Relaxed structures from a DFT study of interstitial N at the threading mixed (a+c) dislocation in GaN (P63mc)

They can include metastable forms and reference structures, such as a clean host or a free molecule. Learned potentials proposed many of the starting structures, and made any amorphous part.

The defect in the dipole's cell (Ga336N337, net moment 1 μB), relaxed in r2SCAN:
673
Lattice="19.2073 -19.3712 2.4399 18.9034 19.3712 -3.2153 0 0 10.3674" pbc="T T T"
N 21.727 9.213 -1.768
N 17.01 11.969 -1.822
N 23.36 11.993 -1.784
N 20.206 11.976 -1.734
N 15.618 14.814 -1.727
N 18.8 14.758 -1.619
N 21.962 14.76 -1.616
Ga 28.046 7.448 -1.52
Ga 13.716 10.124 -1.502
Ga 15.31 7.272 -1.357
Ga 26.461 10.163 -1.374
N 20.655 17.537 -1.408
N 17.483 17.565 -1.407
Ga 15.402 12.924 -1.259
Ga 24.917 7.427 -1.209
Ga 16.924 10.099 -1.241
Ga 23.315 10.158 -1.174
Ga 24.957 12.917 -1.178
Ga 26.615 4.723 -1.148
Ga 18.558 7.341 -1.128
Ga 21.763 7.389 -1.084
Ga 20.137 10.127 -1.131
Ga 18.618 12.891 -1.093
Ga 21.804 12.906 -1.071
Ga 23.497 4.659 -0.952
Ga 17.228 15.686 -0.956
Ga 20.327 4.613 -0.917
Ga 20.408 15.672 -0.91
Ga 28.577 2.094 -0.83
Ga 22.27 1.877 -0.653
Ga 25.415 1.948 -0.727
Ga 19.105 18.45 -0.689
Ga 35.348 0.967 -0.614
Ga 32.208 1.237 -0.618
Ga 19.119 1.827 -0.634
Ga 30.281 -0.495 -0.53
Ga 24.151 -0.868 -0.365
Ga 27.235 -0.719 -0.386
N 32.563 4.768 -0.39
N 7.086 4.653 -0.271
Ga 12.843 0.542 -0.126
Ga 34.166 3.769 -0.122
N 10.359 4.585 -0.098
Ga 9.883 0.847 0.038
Ga 6.74 0.919 0.049
N 8.868 7.412 -0.049
Ga 3.58 0.925 0.064
N 10.537 10.227 0.128
N 29.553 4.798 0.246
N 12.125 7.326 0.246
Ga 16.772 -3.8 0.306
Ga 5.451 3.704 0.272
Ga 8.658 3.673 0.342
N 31.704 -4.509 0.357
N 13.728 4.405 0.424
N 27.984 7.471 0.42
Ga 7.215 6.482 0.462
N 13.753 10.137 0.472
Ga 11.928 3.58 0.571
N 15.341 7.265 0.615
N 26.415 10.185 0.57
N 12.201 -4.774 0.722
Ga 31.183 4.068 0.699
Ga 10.43 6.422 0.658
N 24.894 7.421 0.737
N 16.94 10.106 0.724
N 15.42 12.943 0.715
Ga 15.394 -6.592 0.825
Ga 31.385 -6.306 0.848
N 26.588 4.695 0.794
N 18.573 7.324 0.834
N 20.132 10.131 0.826
N 23.29 10.168 0.776
N 24.91 12.949 0.77
N 10.648 -7.44 0.879
N 17.122 4.499 0.93
Ga 29.609 6.603 0.868
N 21.762 7.376 0.87
Ga 12.088 9.205 0.904
N 18.607 12.911 0.867
N 21.774 12.929 0.882
N 33.5 -1.705 1.044
N 20.352 4.581 1.042
N 23.509 4.631 0.998
Ga 13.678 6.288 1.041
N 17.211 15.724 1.007
N 20.369 15.707 1.045
N 28.632 2.014 1.12
Ga 28.026 9.273 1.053
N 7.563 -7.388 1.236
Ga 13.841 -4.063 1.182
N 25.458 1.897 1.231
Ga 15.306 9.147 1.227
Ga 13.768 11.981 1.151
Ga 12.279 -6.586 1.33
N 9.234 -4.666 1.268
Ga 33.182 -3.625 1.287
N 35.364 1.012 1.344
N 32.241 1.314 1.318
N 15.994 1.643 1.347
N 19.146 1.782 1.324
N 22.303 1.841 1.303
Ga 26.505 6.536 1.3
Ga 24.89 9.25 1.339
N 19.066 18.493 1.266
N 30.28 -0.515 1.388
Ga 28.189 3.841 1.38
Ga 16.962 6.389 1.417
Ga 18.532 9.188 1.425
Ga 16.98 11.961 1.396
Ga 10.699 -9.243 1.492
N 6.181 -4.606 1.504
Ga 23.373 6.485 1.513
Ga 21.732 9.223 1.463
Ga 20.189 11.97 1.493
Ga 23.361 11.991 1.451
Ga 15.574 14.776 1.471
N 11.2 -1.983 1.563
N 21.041 -0.959 1.638
N 24.185 -0.908 1.587
N 27.292 -0.794 1.552
Ga 15.583 3.516 1.581
Ga 20.195 6.448 1.551
Ga 18.766 14.738 1.602
Ga 21.939 14.746 1.615
N 8.066 -1.846 1.689
N 14.748 -1.364 1.698
N 17.876 -1.054 1.71
Ga 18.798 3.652 1.739
Ga 25.122 3.75 1.66
Ga 9.174 -6.504 1.779
Ga 10.835 -3.822 1.85
N 29.264 -3.458 1.765
N 4.913 -1.828 1.773
Ga 35.15 -0.878 1.767
N 12.824 0.574 1.803
Ga 21.985 3.704 1.755
N 34.143 3.851 1.812
Ga 17.458 17.534 1.817
Ga 20.627 17.516 1.819
N 22.973 -3.704 1.91
N 26.136 -3.651 1.93
Ga 32.099 -0.627 1.865
Ga 27.119 1.073 1.95
N 19.839 -3.748 2
N 3.606 0.948 2.019
N 6.764 0.946 2.003
N 9.898 0.889 1.989
Ga 23.938 0.964 2.011
Ga 30.349 1.451 1.988
N 23.075 -14.719 2.13
N 24.802 -6.455 2.141
Ga 7.782 -3.705 2.14
Ga 17.649 0.833 2.095
Ga 20.78 0.915 2.059
Ga 33.849 1.994 2.126
N 19.903 -14.724 2.195
N 21.609 -6.489 2.17
N 16.752 -3.883 2.242
Ga 28.98 -1.659 2.206
Ga 14.645 0.58 2.246
N 5.477 3.728 2.23
N 21.631 -11.981 2.269
N 24.832 -11.959 2.256
N 23.266 -9.225 2.252
N 26.491 -9.183 2.321
N 28.06 -6.376 2.307
Ga 4.659 -3.688 2.269
Ga 22.672 -1.833 2.349
Ga 25.823 -1.769 2.313
N 8.69 3.708 2.305
N 16.781 -14.668 2.383
N 18.473 -11.976 2.428
N 20.089 -9.252 2.35
N 18.463 -6.543 2.359
Ga 19.523 -1.883 2.421
Ga 12.871 -1.395 2.403
Ga 9.709 -0.997 2.389
N 7.239 6.5 2.423
Ga 19.621 -18.451 2.54
Ga 16.372 -2.037 2.524
Ga 3.366 -0.919 2.505
Ga 6.533 -0.924 2.461
N 11.961 3.605 2.528
N 31.065 3.758 2.514
N 16.934 -9.264 2.611
Ga 24.606 -4.579 2.623
Ga 27.901 -4.438 2.649
N 10.466 6.441 2.625
Ga 21.482 -15.681 2.731
N 15.334 -11.946 2.744
Ga 21.452 -4.624 2.665
Ga 11.561 1.707 2.72
Ga 2.054 1.849 2.745
Ga 8.389 1.827 2.734
Ga 5.221 1.858 2.722
Ga 18.34 -15.681 2.842
Ga 23.228 -7.369 2.824
N 15.336 -6.565 2.763
N 31.415 -6.355 2.83
Ga 18.366 -4.689 2.843
N 29.547 6.54 2.805
Ga 20.064 -12.922 2.941
Ga 23.227 -12.901 2.855
Ga 21.695 -10.154 2.931
Ga 24.877 -10.113 2.909
Ga 20.079 -7.415 2.937
Ga 26.442 -7.301 2.879
Ga 32.674 4.676 2.856
N 12.124 9.206 2.878
Ga 28.091 -10.094 3.047
N 13.788 -9.245 3.003
N 13.722 -3.779 3
Ga 7.104 4.626 2.951
N 13.736 6.301 3.02
N 27.976 9.243 2.993
Ga 18.55 -10.17 3.111
Ga 10.361 4.541 3.114
N 13.755 12.054 3.117
Ga 16.938 -12.896 3.173
N 12.206 -11.9 3.189
Ga 16.962 -7.448 3.225
Ga 29.69 -7.255 3.177
N 26.45 6.491 3.243
Ga 8.854 7.396 3.167
N 15.329 9.161 3.196
N 12.217 -6.528 3.269
Ga 15.308 -4.728 3.321
N 33.244 -3.561 3.284
N 28.094 3.744 3.32
N 24.862 9.233 3.285
Ga 10.495 10.21 3.344
Ga 15.412 -10.153 3.439
N 10.642 -9.209 3.433
N 16.986 6.375 3.381
N 18.545 9.188 3.385
N 21.726 9.213 3.415
N 16.991 11.983 3.362
N 20.199 11.979 3.449
N 23.358 11.994 3.4
N 15.542 14.827 3.439
N 15.532 3.523 3.523
Ga 29.696 4.745 3.486
N 20.186 6.425 3.507
N 23.341 6.452 3.462
Ga 12.083 7.304 3.456
Ga 13.83 -12.815 3.583
Ga 31.714 -4.624 3.62
N 25.062 3.693 3.605
N 18.777 14.761 3.562
N 21.954 14.761 3.567
Ga 13.839 -7.451 3.664
N 9.113 -6.462 3.722
N 35.126 -0.83 3.723
N 18.761 3.622 3.697
N 21.939 3.661 3.708
Ga 13.759 4.421 3.657
Ga 28.045 7.449 3.663
Ga 13.702 10.146 3.684
N 10.739 -3.737 3.784
N 32.086 -0.606 3.806
Ga 15.306 7.281 3.826
Ga 26.46 10.163 3.809
N 20.65 17.537 3.775
N 17.471 17.569 3.776
Ga 12.269 -10.113 3.861
N 27.07 1 3.907
N 30.286 1.34 3.929
Ga 16.919 10.107 3.943
Ga 15.384 12.933 3.94
Ga 12.351 -4.729 3.969
N 17.604 0.791 4.044
N 20.731 0.865 4.012
N 23.883 0.909 3.967
Ga 26.617 4.719 4.036
Ga 24.918 7.426 3.975
Ga 23.314 10.158 4.01
Ga 24.956 12.917 4.006
Ga 10.715 -7.419 4.124
N 7.714 -3.654 4.085
N 33.841 2.073 4.077
Ga 17.08 4.552 4.143
Ga 18.557 7.344 4.056
Ga 21.763 7.388 4.1
Ga 20.134 10.128 4.053
Ga 18.61 12.892 4.093
Ga 21.801 12.906 4.113
N 4.605 -3.647 4.219
N 28.954 -1.769 4.208
N 14.608 0.551 4.178
Ga 23.502 4.653 4.231
Ga 17.216 15.695 4.234
N 22.629 -1.885 4.303
N 25.789 -1.83 4.267
Ga 33.485 -1.742 4.253
N 12.818 -1.322 4.338
N 9.65 -0.944 4.348
Ga 20.329 4.613 4.266
Ga 20.4 15.673 4.274
N 19.476 -1.938 4.375
N 6.475 -0.876 4.416
Ga 28.591 2.089 4.358
N 19.643 -18.422 4.496
Ga 7.589 -7.387 4.478
Ga 9.263 -4.691 4.513
N 16.371 -2.116 4.474
N 3.316 -0.877 4.459
Ga 19.123 1.826 4.549
Ga 22.279 1.873 4.53
Ga 25.434 1.927 4.454
Ga 19.103 18.452 4.496
N 21.41 -4.666 4.615
N 24.598 -4.618 4.58
Ga 30.3 -0.53 4.627
Ga 35.344 0.963 4.564
Ga 32.201 1.233 4.555
Ga 15.974 1.718 4.57
N 21.5 -15.659 4.685
Ga 6.173 -4.621 4.741
N 27.913 -4.515 4.683
Ga 27.322 -0.793 4.746
N 11.499 1.792 4.678
N 2.007 1.89 4.698
N 5.177 1.899 4.676
N 8.349 1.876 4.69
N 18.346 -15.65 4.791
N 23.237 -12.885 4.81
N 23.209 -7.385 4.781
N 26.446 -7.324 4.846
N 18.291 -4.746 4.787
Ga 11.148 -2.071 4.797
Ga 24.179 -0.875 4.817
N 32.575 4.781 4.793
N 20.058 -12.905 4.89
N 21.681 -10.151 4.883
N 24.884 -10.112 4.867
N 20.034 -7.435 4.884
Ga 8.035 -1.879 4.916
Ga 14.722 -1.283 4.935
Ga 17.86 -0.993 4.933
Ga 21.026 -0.92 4.865
N 7.086 4.653 4.913
N 28.117 -10.096 5.016
Ga 4.884 -1.849 5.001
N 16.91 -12.872 5.115
N 18.515 -10.169 5.056
Ga 22.971 -3.67 5.133
Ga 26.169 -3.615 5.108
Ga 12.844 0.542 5.057
Ga 34.168 3.769 5.061
N 10.359 4.585 5.085
N 8.869 7.413 5.135
N 16.894 -7.478 5.167
N 29.732 -7.273 5.156
Ga 19.834 -3.709 5.232
Ga 9.883 0.847 5.221
Ga 3.579 0.924 5.247
Ga 6.739 0.919 5.233
Ga 18.099 -17.515 5.253
N 15.191 -4.819 5.258
Ga 29.47 -3.506 5.308
N 10.537 10.233 5.319
Ga 19.955 -14.759 5.429
Ga 23.11 -14.746 5.359
N 15.358 -10.168 5.38
Ga 21.611 -6.461 5.401
Ga 24.789 -6.423 5.371
N 29.548 4.807 5.426
N 12.125 7.327 5.43
N 13.766 -12.851 5.523
Ga 21.661 -11.99 5.502
Ga 24.841 -11.967 5.481
Ga 23.273 -9.211 5.481
Ga 26.476 -9.175 5.537
Ga 28.028 -6.357 5.507
N 31.32 -4.391 5.46
Ga 16.777 -3.8 5.489
Ga 5.451 3.704 5.455
Ga 8.658 3.673 5.526
Ga 16.857 -14.719 5.623
Ga 20.116 -9.242 5.587
N 13.764 -7.485 5.604
Ga 18.486 -6.514 5.599
N 13.729 4.405 5.608
Ga 7.216 6.482 5.646
N 27.982 7.475 5.603
Ga 18.526 -11.994 5.667
N 13.758 10.139 5.651
N 12.207 -10.142 5.8
Ga 11.929 3.58 5.754
Ga 10.431 6.422 5.842
N 15.341 7.265 5.797
N 26.414 10.186 5.753
Ga 16.983 -9.273 5.852
N 12.202 -4.774 5.906
Ga 31.186 4.098 5.868
N 24.893 7.422 5.92
N 16.941 10.106 5.907
N 15.429 12.948 5.905
Ga 15.402 -11.981 5.985
Ga 15.395 -6.592 6.008
Ga 31.306 -6.321 6.03
N 26.587 4.699 5.977
N 18.573 7.324 6.017
N 20.133 10.131 6.009
N 23.29 10.168 5.959
N 24.911 12.949 5.954
N 10.648 -7.439 6.063
N 17.122 4.499 6.113
Ga 29.608 6.61 6.052
N 21.762 7.376 6.053
Ga 12.093 9.207 6.088
N 18.612 12.911 6.051
N 21.776 12.929 6.066
Ga 13.846 -9.275 6.247
N 33.486 -1.657 6.215
N 20.351 4.582 6.225
N 23.507 4.633 6.18
Ga 13.678 6.288 6.225
Ga 28.025 9.276 6.237
N 17.233 15.727 6.188
N 20.377 15.708 6.227
N 28.638 2.019 6.31
Ga 13.768 11.99 6.341
Ga 12.276 -11.938 6.431
N 7.562 -7.387 6.42
Ga 13.843 -4.062 6.365
N 25.45 1.903 6.408
Ga 15.307 9.147 6.409
N 19.069 18.495 6.449
Ga 12.279 -6.586 6.513
N 9.233 -4.666 6.452
Ga 33.226 -3.527 6.542
N 35.364 1.019 6.524
N 32.234 1.31 6.498
N 15.994 1.643 6.53
N 19.145 1.783 6.507
N 22.301 1.843 6.485
Ga 26.504 6.539 6.484
Ga 24.89 9.251 6.523
N 30.272 -0.544 6.558
Ga 28.19 3.85 6.562
Ga 16.962 6.389 6.6
Ga 18.533 9.188 6.609
Ga 21.732 9.223 6.647
Ga 16.984 11.96 6.581
Ga 23.362 11.991 6.635
Ga 10.698 -9.242 6.676
N 6.178 -4.606 6.688
N 11.2 -1.983 6.746
N 27.258 -0.786 6.692
Ga 20.195 6.448 6.735
Ga 23.372 6.486 6.696
Ga 20.192 11.969 6.677
Ga 15.6 14.78 6.681
N 21.039 -0.957 6.82
N 24.179 -0.905 6.77
Ga 15.582 3.517 6.764
Ga 25.119 3.757 6.841
Ga 18.779 14.739 6.789
Ga 21.944 14.746 6.798
N 8.065 -1.846 6.873
N 14.748 -1.363 6.881
N 17.875 -1.053 6.893
Ga 18.797 3.653 6.922
Ga 21.983 3.705 6.938
Ga 9.174 -6.504 6.963
Ga 10.835 -3.822 7.033
N 4.911 -1.828 6.956
Ga 35.153 -0.859 6.96
N 12.823 0.574 6.987
N 34.14 3.849 6.995
Ga 17.462 17.535 7.002
Ga 20.629 17.516 7.003
N 22.966 -3.7 7.087
N 26.107 -3.646 7.067
Ga 32.08 -0.605 7.074
Ga 27.1 1.095 7.116
N 18.052 -17.464 7.207
N 19.838 -3.747 7.182
N 3.604 0.947 7.202
N 6.764 0.946 7.187
N 9.897 0.889 7.173
Ga 20.778 0.917 7.242
Ga 23.932 0.969 7.195
Ga 30.371 1.526 7.186
N 23.075 -14.72 7.313
N 24.805 -6.454 7.331
Ga 7.78 -3.705 7.324
N 29.21 -3.461 7.314
Ga 17.648 0.834 7.278
Ga 33.848 1.994 7.308
N 19.903 -14.724 7.379
N 24.831 -11.962 7.439
N 23.267 -9.225 7.435
N 21.61 -6.488 7.353
N 16.752 -3.882 7.425
Ga 14.644 0.58 7.429
N 5.476 3.728 7.413
N 21.631 -11.981 7.452
N 20.089 -9.252 7.534
N 26.49 -9.192 7.5
N 18.465 -6.542 7.542
N 28.055 -6.387 7.474
Ga 4.655 -3.688 7.452
Ga 22.663 -1.83 7.531
Ga 25.798 -1.763 7.497
Ga 28.883 -1.459 7.451
N 8.689 3.708 7.488
N 16.782 -14.667 7.566
N 18.474 -11.976 7.611
Ga 19.521 -1.882 7.604
Ga 12.871 -1.395 7.586
Ga 9.709 -0.997 7.573
Ga 6.531 -0.924 7.644
N 7.239 6.501 7.607
Ga 19.619 -18.452 7.724
Ga 16.371 -2.037 7.707
Ga 3.364 -0.919 7.689
N 11.96 3.605 7.712
N 31.057 3.747 7.677
N 16.936 -9.262 7.794
Ga 21.445 -4.624 7.848
Ga 24.572 -4.577 7.804
N 10.466 6.44 7.808
Ga 21.482 -15.682 7.915
N 15.338 -11.942 7.927
N 15.337 -6.564 7.947
Ga 27.644 -4.531 7.899
Ga 11.561 1.707 7.904
Ga 2.054 1.849 7.929
Ga 8.388 1.826 7.918
Ga 5.22 1.858 7.905
Ga 18.34 -15.683 8.025
Ga 23.227 -12.903 8.039
Ga 23.226 -7.371 8.01
N 31.449 -6.356 7.991
Ga 18.365 -4.688 8.027
Ga 32.669 4.666 8.041
N 29.548 6.537 7.99
Ga 20.064 -12.922 8.124
Ga 21.695 -10.154 8.115
Ga 24.875 -10.118 8.093
Ga 20.079 -7.415 8.121
Ga 26.438 -7.327 8.069
Ga 7.105 4.626 8.135
N 12.124 9.204 8.061
Ga 28.094 -10.093 8.236
N 13.789 -9.244 8.187
N 13.723 -3.778 8.182
N 13.736 6.299 8.204
N 27.977 9.243 8.177
Ga 18.55 -10.17 8.295
N 30.095 -3.692 8.334
Ga 10.361 4.541 8.298
N 13.793 11.994 8.311
Ga 16.939 -12.895 8.356
N 12.208 -11.898 8.372
Ga 16.963 -7.447 8.409
Ga 29.719 -7.238 8.377
N 26.45 6.494 8.427
Ga 8.856 7.398 8.351
N 15.341 9.142 8.379
N 12.217 -6.528 8.453
Ga 15.309 -4.727 8.505
N 33.325 -3.528 8.471
N 28.092 3.753 8.501
N 24.863 9.234 8.469
Ga 10.501 10.227 8.52
Ga 15.414 -10.15 8.623
N 10.643 -9.207 8.617
N 16.989 6.369 8.565
N 23.34 6.456 8.645
Ga 12.081 7.304 8.638
N 18.55 9.182 8.569
N 15.531 3.522 8.707
Ga 29.697 4.743 8.675
N 20.187 6.424 8.691
Ga 13.835 -12.806 8.769
Ga 13.84 -7.45 8.848
Ga 31.736 -4.566 8.839
N 25.054 3.705 8.786
Ga 13.757 4.419 8.84
N 9.114 -6.462 8.906
N 35.13 -0.82 8.912
N 18.76 3.621 8.881
N 21.936 3.663 8.892
Ga 12.27 -10.111 9.044
N 10.739 -3.737 8.968
N 32.075 -0.607 9.008
N 27.032 1.036 9.074
N 30.291 1.368 9.119
Ga 12.352 -4.728 9.152
N 17.6 0.791 9.227
N 20.724 0.867 9.195
N 23.87 0.917 9.15
Ga 10.715 -7.418 9.308
N 7.715 -3.654 9.269
N 33.844 2.072 9.258
Ga 17.08 4.549 9.327
N 4.608 -3.647 9.402
N 28.826 -1.568 9.365
N 14.606 0.551 9.362
N 22.608 -1.884 9.484
N 25.753 -1.819 9.45
Ga 33.491 -1.74 9.453
N 12.817 -1.322 9.521
N 9.65 -0.944 9.532
N 19.467 -1.938 9.558
N 3.317 -0.876 9.643
N 6.476 -0.876 9.6
N 19.641 -18.422 9.679
Ga 7.589 -7.386 9.661
Ga 9.264 -4.691 9.696
N 16.367 -2.117 9.657
N 21.389 -4.669 9.798
N 24.543 -4.616 9.76
N 27.688 -4.556 9.819
Ga 15.972 1.718 9.754
N 21.5 -15.659 9.868
Ga 6.175 -4.621 9.924
N 11.498 1.792 9.861
N 2.008 1.891 9.882
N 5.178 1.899 9.86
N 8.35 1.876 9.874
N 18.345 -15.649 9.974
N 23.236 -12.887 9.994
N 23.202 -7.389 9.964
N 26.44 -7.337 10.033
N 18.283 -4.749 9.97
Ga 11.148 -2.071 9.98
Ga 21.013 -0.918 10.05
N 20.057 -12.906 10.074
N 21.68 -10.153 10.066
N 24.882 -10.115 10.051
N 20.03 -7.437 10.068
Ga 8.035 -1.879 10.1
Ga 14.72 -1.283 10.119
Ga 17.855 -0.992 10.117
N 18.514 -10.171 10.239
N 28.12 -10.091 10.202
Ga 29.22 -3.406 10.211
Ga 4.885 -1.849 10.185
N 16.909 -12.873 10.298
N 29.744 -7.237 10.347
Ga 22.939 -3.669 10.324
Ga 26.082 -3.606 10.348
Ga 18.1 -17.512 10.438
N 16.892 -7.48 10.351
N 15.187 -4.82 10.441
Ga 19.822 -3.709 10.418
Ga 23.11 -14.747 10.543
Ga 24.782 -6.423 10.55
Ga 19.955 -14.759 10.613
N 15.356 -10.171 10.565
Ga 21.606 -6.463 10.585
N 13.762 -12.859 10.709
Ga 21.66 -11.991 10.685
Ga 24.841 -11.969 10.665
Ga 23.271 -9.213 10.666
Ga 26.474 -9.178 10.726
Ga 28.012 -6.34 10.704
Ga 16.855 -14.72 10.807
Ga 20.114 -9.244 10.771
N 13.763 -7.487 10.787
Ga 18.484 -6.515 10.783
Ga 18.524 -11.995 10.85
N 12.206 -10.143 10.983
Ga 16.982 -9.276 11.036
Ga 15.4 -11.984 11.17
Ga 13.846 -9.276 11.431
Ga 12.276 -11.939 11.616
N 18.055 -17.462 12.391
